Calculated properties

N2H4 adsorbed on Ru(10-15) was studied in rev-vdW-DF2, where its shortest N-Ru distance (adsorbate N, surface Ru) equals 2.19 Å, its length of the longest N-H bond within the adsorbed species equals 1.04 Å and its d(N–N) in the adsorbate equals 1.47 Å.